We ran DFT-r2SCAN on MnFe₆Co₅ (Cmmm, no. 65) and found that its shear modulus μ is 100 GPa and its E is 254 GPa.

When Cs₂B₁₂I₁₂ (R-3, no. 148) is calculated with DFT-r2SCAN, the shear modulus μ is 3 GPa and the E is 8 GPa.